{"compound": "β-Ga2O3", "space_group": "C2/m, No. 12", "system": "Mn interstitial defect (Mn_i)", "method": "DD-RSH-CAM", "distance from the Mn atom to its nearest neighbour, O (charge +6) [Å]": 1.86, "distance from the Mn atom to its nearest neighbour, O (charge +4) [Å]": 1.83, "distance from the Mn atom to its nearest neighbour, O (charge +3) [Å]": 1.85, "distance from the Mn atom to its nearest neighbour, O (charge +2) [Å]": 1.92, "distance from the Mn atom to its nearest neighbour, O (charge +1) [Å]": 1.95}
{"compound": "anatase TiO2", "space_group": "I41/amd", "system": "Mn on Ti's site", "method": "r2SCAN", "distance from the Mn atom to its nearest neighbour, O (charge +3) [Å]": 1.67, "displacement of the Mn atom from the lattice site (charge +3) [Å]": 0.23, "distance from the Mn atom to its nearest neighbour, O (charge -1) [Å]": 1.91, "displacement of the Mn atom from the lattice site (charge -1) [Å]": 0.00}